DFT results

formula & system & functional & remark & quadrupole coupling C_Q of ²H [MHz] & field-gradient asymmetry η \\
\hline
amorphous InGaZnO4 (cooled at 270 K/ps) & H atom (neighbours Zn at 1.73 Å (which has 4 O), In at 1.87 Å (5 O); nearest O at 2.46 and 2.60 Å) at interstitial H (charge -1; as H on metal; nearest metals Zn at 1.7 Å, In at 1.9 Å, Zn at 2.6 Å, Ga at 2.8 Å and Ga at 3.0 Å) & HSE06 on r2SCAN geometries & such values missed their lab check, which had only other elements; a learned potential made the glass; usually not the lowest form at this charge & 0.060 & 0.27 \\